Computed values

Compound  Symmetry  Case  Theory  Remark  Result
wurtzite GaN  P63mc  Sc on Ga's site next to Zn on Ga's site, charge 0, spin 1/2, about Cs symmetry, nucleus: N with 3 Ga at 1.95 Å and 1 Zn at 2.22 Å, with the most spin  r2SCAN on HSE06 geometries  in a test radical the isotropic part was over 25% off the all-electron value  isotropic hyperfine parameter A_iso of ¹⁴N 27.5 MHz; ¹⁴N anisotropic hyperfine constant b (A∥ = a + 2b) 19.1 MHz
AlN (aluminum nitride)  -  Au replacing Al, charge 0, spin 1, about C1 symmetry, nucleus: N with 3 Al at 1.87 to 1.88 Å and 1 Au at 2.17 Å, 2.17 Å from the atom with the most spin  PBEsol on HSE06 geometries  -  isotropic hyperfine parameter A_iso of ¹⁴N 8.99 MHz; ¹⁴N anisotropic hyperfine constant b (A∥ = a + 2b) 7.33 MHz; ¹⁴N nuclear quadrupole coupling constant 3.48 MHz; spin density integrated over the atom's Voronoi cell 0.325 electrons
BN (boron nitride)  F-43m  Co replacing B, charge -1, spin 3/2, about Td symmetry, nucleus: N with 4 B at 1.54 to 1.57 Å, 3.98 Å from the atom with the most spin, mean of 12 alike  PBEsol on HSE06 geometries  -  isotropic hyperfine parameter A_iso of ¹⁴N 1.59 MHz; ¹⁴N anisotropic hyperfine constant b (A∥ = a + 2b) 0.26 MHz; ¹⁴N nuclear quadrupole coupling constant -0.43 MHz; spin density integrated over the atom's Voronoi cell 0.010 electrons